the dissociation of adsorbed CHCHO into adsorbed C2H2 and O on Cu(111) was studied in harmonic transition-state theory on optB88-vdW//rev-vdW-DF2 (remark: the same calculation in rev-vdW-DF2 missed its lab check on barriers), where its log10 of the forward rate constant in s⁻¹ (200 °C) equals -4.5, its log10 of the forward rate constant in s⁻¹ (300 °C) equals -1.5, its log10 of the forward rate constant in s⁻¹ (400 °C) equals 0.6 and its log10 of the backward rate constant in s⁻¹ (300 °C, per site at unit coverages) equals 4.0.
an isolated neutral Ni–Tl atom pair (interaction energy as a fraction of the bare internuclear repulsion, lowest state identified) was studied in scalar-relativistic r²SCAN (remark: not checked against measurements), where its screening function (0.8 Å apart) equals 0.0117 and its screening function (0.9 Å apart) equals 0.00810.
Within HSE06 on r²SCAN geometries, an In atom (neighbours O at 2.08, 2.13, 2.19, 2.22, 2.27 and 2.40 Å; nearest metal Ga at 3.08 Å; 4.6 Å from the defect) at an O vacancy holding two H (charge +1; as two H on metals; the missing O was bonded to 1 In and 3 Zn; nearest metals Zn at 2.0 Å, Zn at 2.1 Å, In at 2.2 Å, Zn at 2.8 Å and Zn at 3.3 Å) in amorphous multicomponent oxide with In, Ga and Zn cations in a mole ratio of 3:1:1 (remark: a learned potential made the glass; the structure isn't a minimum in HSE06; this method's Ga and In couplings were 30 to 70% too small in two measured radicals; the isotropic part lacks core polarization; this form is never the stable one in HSE06) is found to have an isotropic ¹¹⁵In hyperfine coupling of -42.4 MHz, a principal ¹¹⁵In hyperfine value (smallest in size) of -38.7 MHz, a principal ¹¹⁵In hyperfine value (middle in size) of -43.8 MHz and a principal ¹¹⁵In hyperfine value (largest in size) of -44.5 MHz.
Ge (Fd-3m) with Sn on 0.781% of the Ge sites (3.4×10²⁰ cm⁻³) (periodic array of neutral dopants, at the undoped r2SCAN lattice, no spin-orbit coupling, conduction band edge taken at L) was studied in TASK on r²SCAN geometries (remark: not checked against measurements), where its band velocity relative to the undoped band's (corrected for the array's band folding, conduction band, at the level that one electron per dopant would reach) equals 1, its spectral weight kept by the unfolded band (conduction band, at the level that one electron per dopant would reach) equals 99 %, its share of the band on Sn (conduction band, at the level that one electron per dopant would reach) equals 0.3 % and its share of the band on the replaced atom before doping (conduction band, at the level that one electron per dopant would reach) equals 0.8 %.
Within r2SCAN, H at the 52.2° Σ75 (3 -4 0)/(2 -11 10) asymmetric GB in bcc Mo (lowest-energy structure located, 5.37 solutes per nm²) (remark: a lower structure may exist) is found to have a shortest H-Mo distance of 1.88 Å, a mean Bader charge of the H solute atoms of -0.48 e and a mean Voronoi volume of the H solute atoms of 10.4 Å³.
SiH4 on amorphous Al2O3 with 7.2 OH/nm² (molecularly adsorbed at 0.90 per nm²) was studied in r²SCAN+rVV10 (remark: one small patch, and a learned potential made the glass; the surface is metastable, as it has a lower form; a bond of the surface opens), where its deformation energy of the surface equals 0.00 eV, its deformation energy of the adsorbate equals 0.02 eV, its interaction energy of the deformed adsorbate and surface equals -0.48 eV, its nonlocal dispersion term of the adsorption energy equals -0.19 eV, its zero-point energy change on adsorption equals 0.06 eV and its highest harmonic wavenumber of the adsorbate equals 2262 cm-1.
Within HSE06-D3//r²SCAN+rVV10, BuNH2 adsorbed on amorphous SiO2 with 4.1 F per nm² (molecularly adsorbed at 0.69 per nm²) (remark: not checked against measurements; distant slab atoms move, so it may depend on the cell's size; one small patch, and a learned potential made the glass; the surface is metastable, as it has a lower form) is found to have an adsorption energy (negative if bound) of -0.99 eV.
The reaction P-O + HCl → P-Cl + H-O of one molecule with one P-O bond in phosphosilicate glass (P/Si molar ratio 0.125, simulated as Si32P4O74) (local geometry of one site picked for a low-energy final state: 1.58 Å bond from the attacked P (4 O ligands) to the leaving O (bound to 1 P and 1 Si, 143° apart)) was studied in PBE0-D3(BJ) on r²SCAN+rVV10 geometries (remark: the glass is a bond-switching model), where its theoretical gap of the cell at Γ (before the molecule comes) equals 7.79 eV, its theoretical gap of the cell at Γ (with the molecule beside it, before it reacts) equals 6.90 eV, its theoretical gap of the cell at Γ (at the transition state) equals 5.48 eV and its theoretical gap of the cell at Γ (in the product) equals 7.77 eV.
Within r2SCAN, an O atom (bonded to 1 In and 2 Ga; 2.85 Å from the defect) at an O vacancy (charge +2; the missing O was bonded to 2 In and 2 Ga; nearest metals In at 2.2 Å, Ga at 2.2 Å, Ga at 2.3 Å, In at 2.4 Å and In at 3.0 Å) in amorphous multicomponent oxide with In, Ga and Zn cations in a mole ratio of 3:2:1 (remark: not checked against measurements; a learned potential made the glass; includes a lasting rearrangement of the glass; without the cell's charged background, about 0.2 eV higher per unit of positive charge; with the core hole its sign may differ) is found to have an initial-state O 1s binding-energy shift (relative to its element's mean in the defect-free film) of 0.20 eV and an initial-state O 1s binding-energy shift (relative to the same atom without the defect) of 0.33 eV.
ZnO (wurtzite), Li content 25% and Al content 25% of cation sites (fully relaxed, single Zn24Li12Al12O48 SQS) was studied in PBEsol (remark: not checked against measurements), where its electromechanical coupling kt² equals 10.4 %.
the gas-phase dissociative electron attachment e⁻ + GaMe2(dmp) → GaMe(dmp) + CH3⁻ (dmp: 3-dimethylaminopropyl) was studied in PBE0-D3(BJ)//ωB97X-D3(BJ) (remark: not checked against measurements), where its thermochemical threshold energy at 0 K equals 3.28 eV.
Within PBE0-D3(BJ)//ωB97X-D3(BJ), the gas-phase ion-pair formation e⁻ + C2HF3 → CF2=CH⁺ + F⁻ + e⁻ (parent molecule: trifluoroethylene) (remark: not checked against measurements; a ground state's spin is unsure) is found to have a thermochemical threshold energy at 0 K of 11.95 eV.